Simulation summary

* the reaction cyclo[CCHCHCHCH]* + O* → cyclo[CCCHCHCH]* + OH* on Mo(110): harmonic transition-state theory on optB88-vdW//rev-vdW-DF2 (remark: the same calculation in rev-vdW-DF2 missed its lab check on barriers) log10 of the forward rate constant in s⁻¹ (200 °C, per site at unit coverages) 0.7, log10 of the forward rate constant in s⁻¹ (300 °C, per site at unit coverages) 2.9, log10 of the forward rate constant in s⁻¹ (400 °C, per site at unit coverages) 4.4, log10 of the backward rate constant in s⁻¹ (300 °C, per site at unit coverages) 8.2
* Ir(C2H4)* dissociation into Ir* and C2H4* on Zn-precovered Ir(111) (9.7 Zn/nm²), 1.03 nm² of surface per periodic cell: harmonic transition-state theory on RPBE//rev-vdW-DF2 (remark: the surface itself rearranges; only an estimate, as no saddle converged) log10 of the forward rate constant in s⁻¹ (200 °C) -4.3, log10 of the forward rate constant in s⁻¹ (300 °C) -1.3, log10 of the forward rate constant in s⁻¹ (400 °C) 0.8, log10 of the backward rate constant in s⁻¹ (300 °C, per site at unit coverages) 11.6
* dissociation of adsorbed SiHOC(CF3)(CHC(CF3)(O)) into adsorbed SiOC(CF3)(CHC(CF3)(O)) and an adsorbed H atom on the (0001) surface of Ru: harmonic transition-state theory on rev-vdW-DF2 (remark: this method missed its lab check on barriers) log10 of the forward rate constant in s⁻¹ (200 °C) 12.6, log10 of the forward rate constant in s⁻¹ (300 °C) 12.7, log10 of the forward rate constant in s⁻¹ (400 °C) 12.8, log10 of the backward rate constant in s⁻¹ (300 °C, per site at unit coverages) 9.7
* the reaction SiCl3I* → SiCl2I* + Cl* on Ru/Si-terminated CsCl-type RuSi(110): harmonic transition-state theory on optB88-vdW//rev-vdW-DF2 (remark: the same calculation in rev-vdW-DF2 missed its lab check on barriers; only an estimate, as no saddle converged) log10 of the forward rate constant in s⁻¹ (200 °C) 11.2, log10 of the forward rate constant in s⁻¹ (300 °C) 11.5, log10 of the forward rate constant in s⁻¹ (400 °C) 11.7, log10 of the backward rate constant in s⁻¹ (300 °C, per site at unit coverages) 1.4, log10 of the reaction probability per collision from the gas (300 °C) 0.0
* Langmuir–Hinshelwood reaction between Al(CH3CH(CH2)CH3)3* and IrCl(CO)3* yielding Al(CH3CH(CH2)CH3)3Cl* and Ir(CO)3* on the Al/Ir-terminated IrAl(110) slab: harmonic transition-state theory on RPBE//rev-vdW-DF2 (remark: only an estimate, as no saddle converged) log10 of the forward rate constant in s⁻¹ (200 °C, per site at unit coverages) 6.9, log10 of the forward rate constant in s⁻¹ (300 °C, per site at unit coverages) 7.9, log10 of the forward rate constant in s⁻¹ (400 °C, per site at unit coverages) 8.5
* step NH(ad) + O(ad) → OH(ad) + N(ad) on the Ni termination of δ-Ni2Si(100) in the b < a < c cell setting: harmonic transition-state theory on r2SCAN+rVV10//rev-vdW-DF2 (remark: the same calculation in rev-vdW-DF2 missed its lab check on barriers) log10 of the forward rate constant in s⁻¹ (200 °C, per site at unit coverages) 5.9, log10 of the forward rate constant in s⁻¹ (300 °C, per site at unit coverages) 7.1, log10 of the forward rate constant in s⁻¹ (400 °C, per site at unit coverages) 8.0, log10 of the backward rate constant in s⁻¹ (300 °C, per site at unit coverages) 10.3
* loss of one H atom from adsorbed CHNH to the Ni(111) surface, leaving CNH* and H*: harmonic transition-state theory on r2SCAN+rVV10//rev-vdW-DF2 (remark: the same calculation in rev-vdW-DF2 missed its lab check on barriers) log10 of the forward rate constant in s⁻¹ (200 °C) 5.4, log10 of the forward rate constant in s⁻¹ (300 °C) 6.9, log10 of the forward rate constant in s⁻¹ (400 °C) 8.0, log10 of the backward rate constant in s⁻¹ (300 °C, per site at unit coverages) 4.2
* reaction H2* → 2 H* on Al/Ni-terminated NiAl(110) precovered with 12.8 Al per nm², 0.94 nm² of surface per periodic cell: harmonic transition-state theory on rev-vdW-DF2 (remark: this method missed its lab check on clean surfaces' barriers) log10 of the forward rate constant in s⁻¹ (200 °C) 0.3, log10 of the forward rate constant in s⁻¹ (300 °C) 1.9, log10 of the forward rate constant in s⁻¹ (400 °C) 3.0, log10 of the backward rate constant in s⁻¹ (300 °C, per site at unit coverages) 4.2, log10 of the reaction probability per collision from the gas (300 °C) -9.6
* TaNCl2(a) → TaCl2(a) + N(a) step on an ε-TaN(10-11) slab terminated by N: harmonic transition-state theory on rev-vdW-DF2 (remark: this method missed its lab check on barriers; the saddle has no imaginary mode on a rigid slab) log10 of the forward rate constant in s⁻¹ (200 °C) -4.0, log10 of the forward rate constant in s⁻¹ (300 °C) -1.1, log10 of the forward rate constant in s⁻¹ (400 °C) 1.0, log10 of the backward rate constant in s⁻¹ (300 °C, per site at unit coverages) 8.2
* surface reaction CH2(ads) + O(ads) → CH(ads) + OH(ads) on Pt(111): harmonic transition-state theory on optB88-vdW//rev-vdW-DF2 (remark: the same calculation in rev-vdW-DF2 missed its lab check on barriers) log10 of the forward rate constant in s⁻¹ (200 °C, per site at unit coverages) -0.7, log10 of the forward rate constant in s⁻¹ (300 °C, per site at unit coverages) 1.7, log10 of the forward rate constant in s⁻¹ (400 °C, per site at unit coverages) 3.4, log10 of the backward rate constant in s⁻¹ (300 °C, per site at unit coverages) -3.1
* Co(CO)3(NO)* → Co(CO)2(NO)* + CO* on Si-terminated CoSi2(111) with 16.1 preadsorbed Si atoms/nm², 1.12 nm² of surface per periodic cell: harmonic transition-state theory on RPBE//rev-vdW-DF2 (remark: the reactant is unbound in this method, so this means little) log10 of the forward rate constant in s⁻¹ (200 °C) 2.4, log10 of the forward rate constant in s⁻¹ (300 °C) 4.3, log10 of the forward rate constant in s⁻¹ (400 °C) 5.7
* SiH3Br* → SiH3* + Br* on the Si-terminated Mo3Si(110) surface: harmonic transition-state theory on rev-vdW-DF2 (remark: this method missed its lab check on barriers; it probably has a faster way to split) log10 of the forward rate constant in s⁻¹ (200 °C) 11.2, log10 of the forward rate constant in s⁻¹ (300 °C) 11.5, log10 of the forward rate constant in s⁻¹ (400 °C) 11.6, log10 of the backward rate constant in s⁻¹ (300 °C, per site at unit coverages) 10.4, log10 of the reaction probability per collision from the gas (300 °C) 0.0
* loss of one H atom from adsorbed CH3NCH to the Cu(111) surface, leaving CH3NC* and H*: harmonic transition-state theory on optB88-vdW//rev-vdW-DF2 (remark: the same calculation in rev-vdW-DF2 missed its lab check on barriers) log10 of the forward rate constant in s⁻¹ (200 °C) 4.8, log10 of the forward rate constant in s⁻¹ (300 °C) 6.4, log10 of the forward rate constant in s⁻¹ (400 °C) 7.5, log10 of the backward rate constant in s⁻¹ (300 °C, per site at unit coverages) 5.3
* dissociation step *O2 → 2 *O on the (111) facet of NiSi terminated by both Ni and Si: harmonic transition-state theory on optB88-vdW//rev-vdW-DF2 (remark: the same calculation in rev-vdW-DF2 missed its lab check on barriers; it probably has a faster way to split) log10 of the forward rate constant in s⁻¹ (200 °C) 13.0, log10 of the forward rate constant in s⁻¹ (300 °C) 13.0, log10 of the forward rate constant in s⁻¹ (400 °C) 13.0, log10 of the backward rate constant in s⁻¹ (300 °C, per site at unit coverages) -24.0, log10 of the reaction probability per collision from the gas (300 °C) 0.0
* loss of one H atom from adsorbed Rh(CH2CHCH2)(CO)2 to the Rh(211) surface, leaving Rh(CH2CHCH)(CO)2* and H*: harmonic transition-state theory on RPBE//rev-vdW-DF2 log10 of the forward rate constant in s⁻¹ (200 °C) 9.0, log10 of the forward rate constant in s⁻¹ (300 °C) 9.7, log10 of the forward rate constant in s⁻¹ (400 °C) 10.2, log10 of the backward rate constant in s⁻¹ (300 °C, per site at unit coverages) 8.6, log10 of the reaction probability per collision from the gas (300 °C) 0.0
* SiH3F(ads) → SiH3(ads) + F(ads) on C54-TiSi2(131) (Si/Ti termination, a < b < c): harmonic transition-state theory on optB88-vdW//rev-vdW-DF2 (remark: the same calculation in rev-vdW-DF2 missed its lab check on barriers) log10 of the forward rate constant in s⁻¹ (200 °C) 10.9, log10 of the forward rate constant in s⁻¹ (300 °C) 11.2, log10 of the forward rate constant in s⁻¹ (400 °C) 11.4, log10 of the backward rate constant in s⁻¹ (300 °C, per site at unit coverages) 1.8, log10 of the reaction probability per collision from the gas (300 °C) 0.0